Simulation summary

Mo2C–Ga2AsSb(001) interface by r2SCAN with HSE06 band edges (remark: this method failed a lab check: a barrier's change between two contacts on one III–V crystal; this method failed a lab check: a barrier's change between two nitrides or other such compounds on Si or Ge) -> n-type Schottky barrier height 0.18 eV, p-type Schottky barrier height 0.24 eV